First-principles data

InGaZnO<sub>4</sub> (amorphous, low density, 5.53 g/cm³), O atom (bonded to 1 In, 1 Ga and 2 Zn; 3.02 Å from the defect) at interstitial H (charge -1; as H on metal; nearest metals Zn at 1.6 Å, Zn at 1.7 Å, Zn at 2.5 Å, Zn at 2.9 Å and Zn at 3.1 Å) by HSE06 on r²SCAN geometries (remark: such values missed their lab check; a learned potential made the glass; usually not the lowest form at this charge; includes a lasting rearrangement of the glass) → ¹⁷O quadrupole coupling constant (C_Q) 1.83 MHz